First-principles data

At the r2SCAN+rVV10 level, tetragonal Os3O8Br2 (I4/mmm, tetragonal) shows a bulk modulus B0 of 103 GPa. According to r²SCAN, YMnNbO6 (Cm) has a bulk modulus B0 of 145 GPa. According to r²SCAN, cubic Ti3PdN (Pm-3m, cubic) has a bulk modulus B0 of 197 GPa. According to r2SCAN+rVV10, tetragonal ZnBe3Te4 (I-42m, tetragonal) has a bulk modulus B0 of 59 GPa. At the r²SCAN level, orthorhombic Ti6AlC4 (Cmcm, orthorhombic) shows a bulk modulus B0 of 191 GPa. At the r²SCAN level, Pb2GeO6 (P321) shows a bulk modulus B0 of 161 GPa. At the r2SCAN+rVV10 level, hexagonal LiBeSb (P63mc, hexagonal) shows a bulk modulus B0 of 59 GPa. According to r²SCAN, Pd3CuZn5 (C2/m) has a bulk modulus B0 of 145 GPa. According to r2SCAN+U, orthorhombic CuPt2AuO6 (Cmmm, orthorhombic) has a bulk modulus B0 of 178 GPa. According to r2SCAN+rVV10, monoclinic PoTe (P2, monoclinic) has a bulk modulus B0 of 29 GPa. According to r2SCAN+U, monoclinic NiScO3 (P21/c, monoclinic) has a bulk modulus B0 of 205 GPa. At the r2SCAN+rVV10 level, Sr2HfSe4 (Pbam) shows a bulk modulus B0 of 51 GPa. According to r²SCAN, trigonal Sc2Hf2InGaN2 (P3m1, trigonal) has a bulk modulus B0 of 135 GPa. At the r2SCAN+rVV10 level, cubic K2LiCoH6 (Fm-3m, cubic) shows a bulk modulus B0 of 36 GPa. According to r²SCAN, Mn16Ge3SbTe8 (C2/m) has a bulk modulus B0 of 19 GPa. At the r2SCAN+U level, triclinic Ba8Fe7GaSi4O28 (P1, triclinic) shows a bulk modulus B0 of 74 GPa. According to GGA-PBEsol, rhombohedral BiGaO3 (R3c, rhombohedral) has a bulk modulus B0 of 122 GPa. At the r2SCAN+U level, rhombohedral Tl2CoMnO6 (R3, rhombohedral) shows a bulk modulus B0 of 142 GPa. According to GGA-PBEsol, orthorhombic Ca3Ta2Nb4O12 (Pmm2, orthorhombic) has a bulk modulus B0 of 168 GPa. At the r²SCAN level, tetragonal FeZn (P4/mmm, tetragonal) shows a bulk modulus B0 of 138 GPa. According to r2SCAN+U+rVV10, orthorhombic SrCu2O3 (Cmmm, orthorhombic) has a bulk modulus B0 of 113 GPa. According to r²SCAN, CaPt2AuB (P4/nmm) has a bulk modulus B0 of 154 GPa. At the r²SCAN level, hexagonal CoWN2 (P63/mmc, hexagonal) shows a bulk modulus B0 of 288 GPa. According to r²SCAN, monoclinic AgNi2PdO4 (C2/m, monoclinic) has a bulk modulus B0 of 182 GPa.